Calculated properties

Ni2RuSi6 (space group P-3m1), (10-10) facet, 10.0 Å thick film; BLYP; work function Φ: 4.34 eV
IrTiO4 (space group Cmmm), neutral oxygen-site vacancy (next to 1 Ir and 2 Ti), supercell of 24 atoms; DFT (PBEsol); density of states N(E) averaged over approximately EF ± 0.4 eV: 0.437 states/eV per atom